## La2YNi4Ga2 intermetallic in C2/m
DFT (r2SCAN) results
CIELAB lightness L*: 79
CIELAB a* (+ red, − green): 0.00
color parameter b*: 3
C*ab: 3

## Mg3Ir4Al7 intermetallic in C2/m
DFT (r2SCAN) results
CIELAB lightness L*: 71
CIELAB a* (+ red, − green): 1
color parameter b*: 2
C*ab: 3

## lanthanum nickel aluminum silicide La2Ni4AlSi3 in P-4m2
DFT (r2SCAN) results
CIELAB lightness L*: 74
CIELAB a* (+ red, − green): 0.00
color parameter b*: 4
C*ab: 4

## ordered ZrGa0.75Al0.25 in Pmm2
DFT (r2SCAN) results
CIELAB lightness L*: 70
CIELAB a* (+ red, − green): 4
color parameter b*: -2
C*ab: 4

## Y8PdGa2 intermetallic in C2/m
DFT (r2SCAN) results
CIELAB lightness L*: 78
CIELAB a* (+ red, − green): 1
color parameter b*: 6
C*ab: 6

## LaRh2SbP in P4/nmm
DFT (r2SCAN) results
CIELAB lightness L*: 72
CIELAB a* (+ red, − green): 4
color parameter b*: 0.00
C*ab: 4

## Y8PSe3S4 in R-3m
DFT (r2SCAN) results
CIELAB lightness L*: 75
CIELAB a* (+ red, − green): 2
color parameter b*: 49
C*ab: 49

## iron cobalt silicide Fe6CoSi in P4/mmm
DFT (r2SCAN) results
CIELAB lightness L*: 80
CIELAB a* (+ red, − green): -2
color parameter b*: 3
C*ab: 3

## lanthanum palladium germanide LaPd3Ge in Cmcm
DFT (r2SCAN) results
CIELAB lightness L*: 74
CIELAB a* (+ red, − green): 5
color parameter b*: -2
C*ab: 5

## cesium gold iodide Cs3Au2I7 in I4/mmm
r²SCAN+rVV10 results
CIELAB lightness L*: 49
CIELAB a* (+ red, − green): 12
color parameter b*: 14
C*ab: 18

## VMoRu intermetallic in P4/nmm
DFT (r2SCAN) results
CIELAB lightness L*: 85
CIELAB a* (+ red, − green): 1
color parameter b*: 1
C*ab: 1

## BaMg6Sn2 intermetallic in P4/mmm
DFT (r2SCAN) results
CIELAB lightness L*: 86
CIELAB a* (+ red, − green): -1
color parameter b*: 2
C*ab: 2

## MgRh2Bi intermetallic in I4/mmm
DFT (r2SCAN) results
CIELAB lightness L*: 78
CIELAB a* (+ red, − green): 4
color parameter b*: -1
C*ab: 4

## SrMgAu in P4/nmm
DFT (r2SCAN) results
CIELAB lightness L*: 86
CIELAB a* (+ red, − green): 1
color parameter b*: 0.00
C*ab: 1

## neodymium platinum germanide NdPt4Ge12 in Im-3
DFT (r2SCAN) results
CIELAB lightness L*: 74
CIELAB a* (+ red, − green): 3
color parameter b*: -8
C*ab: 9

## SrPdPt2Ga2 in P-3m1
DFT (r2SCAN) results
CIELAB lightness L*: 79
CIELAB a* (+ red, − green): 0.00
color parameter b*: -1
C*ab: 1